MnFe2Pt4Ni5 (space group Pmm2), +3% uniaxial strain along [100], other dimensions held; PBEsol; mean nearest-neighbour distance 2.553 Å; minimum distance from Ni to its nearest neighbors 2.440 Å; distance from Ni to its farthest first-shell neighbor 2.751 Å
trigonal ScAlP₂ (space group No. 156), in the GaAlP₂ lattice; PBEsol; mean nearest-neighbour distance 2.321 Å; average Sc-site bond length (4 nearest neighbors) 2.422 Å
orthorhombic Cs₂PbO₃ (space group No. 63), biaxially strained by +3% in the (001) plane, cell otherwise fixed; PBEsol; mean nearest-neighbour distance 2.433 Å; minimum distance from Pb to its nearest neighbors 2.060 Å; distance from Pb to its farthest first-shell neighbor 2.205 Å
ZnO (zinc oxide), nanosheet; LDA; mean nearest-neighbour distance 2.025 Å; distance between the outermost atomic planes 2.247 Å; lattice constant a 2.863 Å; average Zn-site bond length (5 nearest neighbors) 2.059 Å
tetragonal BaCaTi₂O₆ (space group No. 123), biaxially strained by +4.5% in the (001) plane, cell otherwise fixed; PBEsol; mean nearest-neighbour distance 2.154 Å; minimum distance from Ca to its nearest neighbors 2.759 Å; distance from Ca to its farthest first-shell neighbor 2.895 Å
orthorhombic Hf₂ZrTi₂N₅ (space group No. 44), biaxially strained by +1.6% in the (100) plane, cell otherwise fixed; r²SCAN; mean nearest-neighbour distance 2.217 Å; minimum distance from Ti to its nearest neighbors 2.202 Å; distance from Ti to its farthest first-shell neighbor 2.256 Å
monoclinic Sn₅O₆ (space group No. 14), +2% strain along [001], no Poisson relaxation; PBE+D3(BJ); mean nearest-neighbour distance 2.099 Å; minimum distance from Sn to its nearest neighbors 2.096 Å; distance from Sn to its farthest first-shell neighbor 2.156 Å
trigonal GeSiC₂ (space group No. 156), biaxially strained by +3.6% in the (112̄0) plane, cell otherwise fixed; PBEsol; mean nearest-neighbour distance 1.953 Å; minimum distance from Ge to its nearest neighbors 1.979 Å; distance from Ge to its farthest first-shell neighbor 2.066 Å
Ga5BN4P2 (space group P3m1), on the lattice of Ga5BN4As2; r²SCAN; mean nearest-neighbour distance 1.955 Å; first-shell ⟨d⟩ at the P site 2.186 Å
tetragonal AlIn₂GaAs₄ (space group No. 111), +1.6% strain along [001], no Poisson relaxation; r²SCAN; mean nearest-neighbour distance 2.527 Å; minimum distance from Al to its nearest neighbors 2.490 Å; distance from Al to its farthest first-shell neighbor 2.490 Å
hexagonal MoSSe (space group No. 187), biaxially strained by +1.5% in the (0001) plane, cell otherwise fixed; PBE+D3(BJ); mean nearest-neighbour distance 2.474 Å; minimum distance from Mo to its nearest neighbors 2.426 Å; distance from Mo to its farthest first-shell neighbor 2.523 Å
rhombohedral In₄AlN₃As₂ (space group No. 160), in the In₄AlN₃P₂ lattice; PBE; mean nearest-neighbour distance 2.210 Å; average As-site bond length (4 nearest neighbors) 2.535 Å
MoTe2, sheet, +3% biaxial strain in its plane; PBE; mean nearest-neighbour distance 2.757 Å; distance between the outermost atomic planes 3.541 Å; minimum distance from Mo to its nearest neighbors 2.757 Å; distance from Mo to its farthest first-shell neighbor 2.757 Å
tetragonal Cu₂MnSnSe₄ (copper manganese tin selenide) (space group No. 121), in the Cu₂MnSnS₄ lattice; PBE; mean nearest-neighbour distance 2.346 Å; average Se-site bond length (4 nearest neighbors) 2.382 Å
TiTaC2 (space group R-3m), +1.6% uniaxial strain along [1-100], other dimensions held; PBEsol; mean nearest-neighbour distance 2.187 Å; minimum distance from Ta to its nearest neighbors 2.197 Å; distance from Ta to its farthest first-shell neighbor 2.236 Å
Pb3Si3CGe5 (space group P3m1), on the lattice of Sn3Si3CGe5; PBEsol; mean nearest-neighbour distance 2.361 Å; first-shell ⟨d⟩ at the Pb site 2.501 Å
tetragonal Sc₂Ni₂Sn (space group No. 127), +1.5% strain along [001], no Poisson relaxation; PBE; mean nearest-neighbour distance 2.637 Å; minimum distance from Sc to its nearest neighbors 2.702 Å; distance from Sc to its farthest first-shell neighbor 2.730 Å
orthorhombic WNbO₄ (space group No. 65), in the WTiO₄ lattice; PBE; mean nearest-neighbour distance 1.964 Å; average Nb-site bond length (6 nearest neighbors) 2.022 Å
orthorhombic Al₄P₃As (space group No. 38), +2.4% strain along [010], no Poisson relaxation; r²SCAN; mean nearest-neighbour distance 2.399 Å; minimum distance from P to its nearest neighbors 2.391 Å; distance from P to its farthest first-shell neighbor 2.423 Å
monoclinic Hf₂ZrTiO₈ (space group No. 6), biaxially strained by -2.4% in the (001) plane, cell otherwise fixed; PBEsol; mean nearest-neighbour distance 2.010 Å; minimum distance from O to its nearest neighbors 1.945 Å; distance from O to its farthest first-shell neighbor 2.412 Å
CdBr₂ (cadmium bromide), nanosheet, in the CdCl₂ lattice; r²SCAN; mean nearest-neighbour distance 2.768 Å; distance between the outermost atomic planes 3.287 Å; average Br-site bond length (3 nearest neighbors) 2.768 Å
trigonal MnPdTe₂ (space group No. 164), -1.5% strain along [0001], no Poisson relaxation; PBEsol; mean nearest-neighbour distance 2.756 Å; minimum distance from Mn to its nearest neighbors 2.748 Å; distance from Mn to its farthest first-shell neighbor 2.803 Å
trigonal AlInN₂ (space group No. 156), in the AlGaN₂ lattice; PBEsol; mean nearest-neighbour distance 1.851 Å; average In-site bond length (4 nearest neighbors) 2.008 Å
cubic VNiP (space group No. 216), shear strain of +3.6% between the [001] and [110] directions; PBEsol; mean nearest-neighbour distance 2.308 Å; minimum distance from Ni to its nearest neighbors 2.301 Å; distance from Ni to its farthest first-shell neighbor 2.358 Å
cadmoselite (cadmium selenide), +1% strain along [0001], no Poisson relaxation; PBE; mean nearest-neighbour distance 2.692 Å; minimum distance from Se to its nearest neighbors 2.692 Å; distance from Se to its farthest first-shell neighbor 2.703 Å
tetragonal In₂PAs (space group No. 122), +1.5% strain along [001], no Poisson relaxation; PBE; mean nearest-neighbour distance 2.622 Å; minimum distance from As to its nearest neighbors 2.683 Å; distance from As to its farthest first-shell neighbor 2.683 Å
monoclinic SnGeSeTe (space group No. 6), shear strain of +3.6% between the [100] and [010] directions; r2SCAN+rVV10; mean nearest-neighbour distance 2.669 Å; minimum distance from Ge to its nearest neighbors 2.528 Å; distance from Ge to its farthest first-shell neighbor 2.773 Å
Sb₂S₃ (antimony trisulfide), nanosheet, isotropic in-plane strain of +1%; PBE; mean nearest-neighbour distance 2.499 Å; distance between the outermost atomic planes 6.650 Å; minimum distance from Sb to its nearest neighbors 2.468 Å; distance from Sb to its farthest first-shell neighbor 2.862 Å
tetragonal Sr₂TiNbO₆ (space group No. 123), biaxially strained by -3% in the (001) plane, cell otherwise fixed; PBE; mean nearest-neighbour distance 2.103 Å; minimum distance from Sr to its nearest neighbors 2.700 Å; distance from Sr to its farthest first-shell neighbor 2.883 Å
orthorhombic Ba₃Ti₂ZrO₉ (space group No. 65), biaxially strained by -2.4% in the (001) plane, cell otherwise fixed; r²SCAN; mean nearest-neighbour distance 2.123 Å; minimum distance from Ti to its nearest neighbors 1.920 Å; distance from Ti to its farthest first-shell neighbor 2.045 Å
Ta3AlC2 (space group P63/mmc), +2% biaxial strain in the (0001) plane, other dimensions held; PBEsol; mean nearest-neighbour distance 2.315 Å; minimum distance from Al to its nearest neighbors 2.881 Å; distance from Al to its farthest first-shell neighbor 3.139 Å
TiSiN (space group I41md), +1.6% biaxial strain in the (001) plane, other dimensions held; PBE; mean nearest-neighbour distance 1.953 Å; minimum distance from N to its nearest neighbors 1.885 Å; distance from N to its farthest first-shell neighbor 2.161 Å